First-principles data

## Ca4IrCu (001) (C2/c), 8.0 Å film
r2SCAN+D3(BJ)-ATM+SOC results
work function φ: 2.66 eV